{"formula": "Ca2NiPaO6", "sg": "C2/m", "xc": "r2SCAN+U", "computed E_gap [eV]": 1.02}
{"formula": "MnFeNi4", "sg": "C2/m", "xc": "r²SCAN", "computed E_gap [eV]": 0.00}
{"formula": "ZrPd7Au4", "sg": "P-1", "xc": "r²SCAN", "computed E_gap [eV]": 0.00}
{"formula": "Ta", "sg": "P63/mmc", "xc": "r²SCAN", "computed E_gap [eV]": 0.00, "lab value": "Ta (Im-3m): band gap 0 eV (a metal, no gap)"}
{"formula": "C9H8O", "sg": "P21/c", "xc": "HSE", "computed E_gap [eV]": 3.47}
{"formula": "K3GaS3", "sg": "P21/c", "xc": "HSE", "computed E_gap [eV]": 4.01}
{"formula": "SrGa2I8", "sg": "C2/m", "xc": "HSE", "computed E_gap [eV]": 3.26}
{"formula": "POCl2F", "sg": "P21/c", "xc": "HSE", "computed E_gap [eV]": 6.89}
{"formula": "Sr3AlV2O9", "sg": "P-3m1", "xc": "HSE", "computed E_gap [eV]": 0.88}
{"formula": "CsGeI2Br", "sg": "Cm", "xc": "HSE", "computed E_gap [eV]": 1.12}
{"formula": "Rb2CeAu2Se4", "sg": "C2/m", "xc": "HSE", "computed E_gap [eV]": 0.93}
{"formula": "CsAgPmCl5", "sg": "C2/c", "xc": "HSE", "remark": "4f levels left out", "computed E_gap [eV]": 4.69}
{"formula": "Ca2Ti3O8", "sg": "C2/m", "xc": "HSE", "computed E_gap [eV]": 4.42}
{"formula": "GdPaRu2", "sg": "P4/mmm", "xc": "r²SCAN", "computed E_gap [eV]": 0.00}
{"formula": "CeCrN2H", "sg": "P4/mmm", "xc": "HSE", "computed E_gap [eV]": 1.41}
{"formula": "AlOF", "sg": "P21/c", "xc": "HSE", "computed E_gap [eV]": 7.15}
{"formula": "EuPdSbO6", "sg": "P-31c", "xc": "HSE", "computed E_gap [eV]": 2.84}
{"formula": "Rb3SmTb2Te6", "sg": "C2/m", "xc": "HSE", "remark": "4f levels left out", "computed E_gap [eV]": 1.92}
{"formula": "MgRuSi", "sg": "P4/nmm", "xc": "HSE", "computed E_gap [eV]": 0.00}
{"formula": "PtTeSe4", "sg": "C2/m", "xc": "HSE", "computed E_gap [eV]": 0.08}
{"formula": "ordered VI0.5Br1.5", "sg": "C2/m", "xc": "HSE", "computed E_gap [eV]": 3.85}
{"formula": "RbK2OsO4", "sg": "I-4m2", "xc": "HSE", "computed E_gap [eV]": 1.76}
{"formula": "MgPuCl6", "sg": "C2/m", "xc": "HSE", "computed E_gap [eV]": 2.59}
{"formula": "BiPtSe", "sg": "P213", "xc": "HSE", "computed E_gap [eV]": 0.00, "lab value": "BiPtSe (pyrite type): band gap 0 eV (a metal, no gap)"}
{"formula": "C6H6NO6P", "sg": "P21", "xc": "r2SCAN+rVV10", "computed E_gap [eV]": 2.90}
{"formula": "K3TiCl6", "sg": "P21/c", "xc": "r2SCAN+U+rVV10", "computed E_gap [eV]": 1.81}
{"formula": "CsNiO2", "sg": "C2/m", "xc": "HSE", "computed E_gap [eV]": 3.00}
{"formula": "Fe3PdP2", "sg": "Pmc21", "xc": "HSE", "computed E_gap [eV]": 0.00}
{"formula": "Mg2Rh4AlGe", "sg": "P4/mmm", "xc": "r²SCAN", "computed E_gap [eV]": 0.00}
{"formula": "Na3MnCr3S8", "sg": "R-3m", "xc": "HSE", "computed E_gap [eV]": 0.83}
{"formula": "La2Co2Ge", "sg": "C2/c", "xc": "HSE", "computed E_gap [eV]": 0.00}
{"formula": "C9H12BrNO3S", "sg": "P-1", "xc": "HSE", "computed E_gap [eV]": 5.87}